## tetragonal Sc4InN5 in I4/m
PET-OMat-S (machine-learned potential) results
bulk modulus: 183 GPa